Calculated properties

| formula | symmetry | functional | maximum directional lattice thermal conductivity at 300 K from the Boltzmann transport equation with r2SCAN [W m-1 K-1] |
|---|---|---|---|
| BaCaMgAs2 | Cmc2_1, #36 | r2SCAN+rVV10 | 2.95 |
| Be2SnGeP4 | I-4, #82 | DFT-r2SCAN | 41.50 |
| Cu2InAlTe4 | I-4 | r2SCAN+rVV10 | 8.46 |
| Na2AlRhO4 | C2/m, #12 | DFT-r2SCAN | 24.41 |